DFT results

crystal	system	method	remark	length of the new C-In bond in the product [Å]
fluorinated bixbyite In2O3(111), with 3.4 F per nm²	ligand transfer F* + AlCl(CH3)2 → CH3* + AlFCl(CH3), which hands CH3 to a top In atom (originally bonded to 3 O and 3 F; already with 2 CH3 in place of as many F; already 2.7 Å from its original site), 1.78 nm² cell	r2SCAN+rVV10	other bonds change too	2.13